First-principles data

crystal, symmetry, system, functional, N–H–B bond angle [deg], H···N distance to the nearest acceptor that the N–H bond points toward [Å], "D···A distance (N–H···N, nearest acceptor faced by the bond) [Å]", N–H···N bond angle for the closest acceptor that N–H points towards [deg]
BN, F-43m, "interstitial H, charge 0, C3v symmetry, atom: the defect's H, with 1 N and 1 B as neighbours", DFT-r2SCAN, 180, 2.07, 2.9, 133